First-principles data

an In vacancy with added 3 H near the interface of amorphous HfO2 on amorphous In2O3, 3.0 Å into the amorphous In2O3 from interface 1 by hybrid DFT (HSE06) (remark: one site in one model; includes a wider rearrangement of the stack; not checked against measurements) → BE (positive if bound) vs. 3 separate interstitial H 4.9 Å into a-In2O3, EF set at the a-In2O3 CBM 0.90 eV